Compound & Space group & Method & Result \\
\hline
CH6MnN10 & P21/c & r²SCAN+rVV10 & linear pressure coefficient of Eg -78.6 meV/GPa; calculated band-gap deformation potential dE_g/d ln V 1.68 eV; calculated dE_g^dir/d ln V 2.00 eV; logarithmic derivative of the magnetic moment with respect to volume 0.02; bulk modulus (K) 21.3 GPa \\
Sr₁₁(CN₂)₂N₆ & P4₂/mnm & r²SCAN & linear pressure coefficient of Eg 18.8 meV/GPa; calculated band-gap deformation potential dE_g/d ln V -1.13 eV; calculated dE_g^dir/d ln V -1.13 eV; bulk modulus (K) 59.9 GPa \\
Zn3MnFe8O16 & P-4m2 & r²SCAN+U & linear pressure coefficient of Eg -16.1 meV/GPa; calculated band-gap deformation potential dE_g/d ln V 2.91 eV; logarithmic derivative of the magnetic moment with respect to volume 0.09; bulk modulus (K) 181 GPa \\
orthorhombic MgC₂O₄·2H₂O & - & r²SCAN+rVV10 & linear pressure coefficient of Eg -30.5 meV/GPa; calculated band-gap deformation potential dE_g/d ln V 0.63 eV; calculated dE_g^dir/d ln V 0.48 eV; bulk modulus (K) 20.8 GPa \\